With r²SCAN+rVV10, we obtain for UO₂(OH)₂ (Cmce) a computed band gap of the monolayer of 2.34 eV and a computed monolayer bandgap with SOC of 2.07 eV. Calculations on ScSb₃Te₆ (R3̄m) with hybrid DFT (HSE06) yield a computed band gap of the monolayer of 1.14 eV. Calculations on C₅H₄CuN₂O₄ (P2₁/c) with hybrid DFT (HSE06) yield a computed band gap of the monolayer of 3.51 eV. With r²SCAN+rVV10, we obtain for Ta₂NiS₆ (C2/m) a computed band gap of the monolayer of 0.00 eV. Calculations on IrVTe₄ (Cm) with hybrid DFT (HSE06) yield a computed band gap of the monolayer of 0.65 eV. Calculations on C22H24Eu2O16 (P-1) with r²SCAN+rVV10 yield a computed band gap of the monolayer of 0.45 eV and a computed lowest spin-allowed direct gap of the isolated layer of 0.45 eV. Calculations on Mn(OH)2 (P-3m1) with hybrid DFT (HSE06) yield a computed band gap of the monolayer of 2.58 eV. Calculations on La₂(C₃H₂O₆)₃·6H₂O (R32) with r²SCAN+rVV10 yield a computed band gap of the monolayer of 4.59 eV and a computed monolayer direct band gap of 4.62 eV. Calculations on Sr₄S₃ (R3̄m) with r²SCAN+rVV10 yield a computed band gap of the monolayer of 0.00 eV. Calculations on LuSAt (Pmmn) with hybrid DFT (HSE06) yield a computed band gap of the monolayer of 3.19 eV. Calculations on CuTe2Cl (P21/c) with hybrid DFT (HSE06) yield a computed band gap of the monolayer of 1.87 eV. Calculations on TlCdCl₂F (P2₁/m) with hybrid DFT (HSE06) yield a computed band gap of the monolayer of 4.96 eV.